r2SCAN gives LiPtGa in P6$_3$/mmc a net moment of 0.00 μB/atom.
r2SCAN+rVV10 gives Chevrel-phase Mo$_3$Se$_4$ a net moment of 0.00 μB/atom.
r2SCAN gives Mg$_2$Hg$_3$Se$_5$ in I$\bar{4}$m2 a net moment of 0.00 μB/atom.
HSE06 predicts that GdY$_3$Fe$_4$O$_{12}$ in Pm (remark: the magnetic order is undecided) has a net moment of 0.35 μB/atom.
r2SCAN+rVV10 predicts that BiSc$_3$S$_6$ in C2/c has a net moment of 0.00 μB/atom.
HSE06 gives Ba$_2$SeO$_5$ in I4mm a net moment of 0.00 μB/atom.
r2SCAN+rVV10 gives SnNbTe$_6$ in C2/m a net moment of 0.00 μB/atom.
r2SCAN predicts that Pr$_2$Ni$_2$Ag in Cmmm (remark: 4f moments left out) has a net moment of 0.00 μB/atom.
r2SCAN gives Zr$_4$CuO$_2$ in P6$_3$/mmc a net moment of 0.00 μB/atom.
r2SCAN predicts that NaCaTa$_2$O$_6$ in Cmmm has a net moment of 0.00 μB/atom.
HSE06 predicts that NaMnSi2O6 in C2/c (remark: the magnetic order is undecided) has a net moment of 0.40 μB/atom.
r2SCAN gives Ca$_8$Nb$_7$SbO$_{24}$(O$_2$)$_4$ in P1 a net moment of 0.00 μB/atom.